r²SCAN+rVV10 on rescaled r²SCAN geometries predicts that bromine trapped by the hafnium vacancy in HfN [Fm-3m] (remark: not checked against measurements; the small cell strains the interstitial, raising its energy) has a log₁₀(N_vac/N_host) for a trapped Br fraction of 0.5 at T = 100 °C of -71.6, a log₁₀(N_vac/N_host) for a trapped Br fraction of 0.5 at T = 400 °C of -39.9 and a log₁₀(N_vac/N_host) for a trapped Br fraction of 0.5 at T = 800 °C of -25.2.
PBEsol on rescaled r²SCAN geometries predicts that bromine trapped by the silicon vacancy in Ni2Si [Pnma] (remark: not checked against measurements; the whole cell distorts with the interstitial, so it may depend much on the cell's size; the small cell strains the interstitial, raising its energy) has a log₁₀(N_vac/N_host) for a trapped Br fraction of 0.5 at T = 100 °C of -71.5, a log₁₀(N_vac/N_host) for a trapped Br fraction of 0.5 at T = 400 °C of -39.6 and a log₁₀(N_vac/N_host) for a trapped Br fraction of 0.5 at T = 800 °C of -24.9.